Computed values

At the SevenNet-l3i5 (machine-learned potential) level, O substituting for F in SrCuF4 in I4/mcm (1 in 16) shows a substitution energy E_sub of 3.02 eV.

At the EV93 level, the (11-20) surface of Tl3OAt in P63/mmc (10.8 Å thin film) shows a valence band maximum below the vacuum level of 4.30 eV.

At the r²SCAN level, Pt9Li2Ag in P-3m1 shows a formation energy per atom of -0.30 eV per atom.

At the GGA-PBEsol level, the neutral Va_C defect in Ge8SiC in Imm2 (50 atoms/cell) shows an electronic density of states near the Fermi level (within about 0.4 eV) of 0.165 states/eV per atom.

According to HSE12s, Mn substituting for Cr (site 3 of 4) in TlCr3Se5 in P-1 (1 in 12) has an electronic density of states near the Fermi level (within about 0.4 eV) of 0.145 states/eV per atom, a spin polarization around the Fermi energy of 78.63 %, a total spin moment ms of the cell of 37 μ_B and a largest atomic spin magnetic moment of 4.562 μ_B.

According to optB88-vdW, the Pt_Co defect in D019 WCo3 (1 in every 18 substituted) has an electronic density of states near the Fermi level (within about 0.4 eV) of 0.837 states/eV per atom, a spin polarization around the Fermi energy of -5.13 %, a total spin moment ms of the cell of 4.288 μ_B and a largest atomic spin magnetic moment of 0.339 μ_B.

At the GGA-PBEsol level, Ta2NbHfO8 in Pmmm shows a calculated band-gap energy of 0.00 eV.

According to rSCAN, ScIn2AlN4 in Pm has a formation energy per atom of -0.91 eV per atom.

According to PBEsol+DMFT, the Cr_Mo defect (6-fold site) in HfMoCN in P31m (11.1% Cr doping) has a maximum PM-phase persistent d-shell moment of 0.369 μ_B and a maximum equal-time d-shell moment of 1.939 μ_B.

At the LDA level, Pb substituting for Li (site 2 of 2) in Li2CaHfF8 in I-4 (1 in 4) shows a total spin moment ms of the cell of 1.002 μ_B and a largest atomic spin magnetic moment of 0.308 μ_B.

According to LAK, the neutral Hf_Ti defect in HfWTi2O8 in Cmmm (relative to the pure elements, supercell of 24 atoms) (remark: doubtful: it includes the strain energy of another functional's geometry) has an energy of formation of -0.89 eV.

According to r²SCAN, the (110) surface of Hf4Pd in I4/mmm (4.5 Å thin film) has a surface energy per unit area of 1.70 J/m².

At the PET-MAD-S 1.6 (machine-learned potential) level, the neutral Va_Pd defect (site 1 of 2) in Pt12Pd3Ga in P4/mmm (relative to the pure elements, supercell of 32 atoms) shows an energy of formation of 0.83 eV.

At the AM05 level, the Co_Mn defect (site 4 of 4) in HfTa3Mn8 in P3m1 (12.5% Co doping) shows an electronic density of states near the Fermi level (within about 0.4 eV) of 1.343 states/eV per atom.

According to HSE, SnSi5N8 in F-43m has an electron band mass of 0.44 mₑ.

At the GGA-PBEsol level, the Sb_Mn defect in MnCo2Al in Fm-3m (1 in every 8 substituted) shows a substitution energy E_sub of 0.72 eV.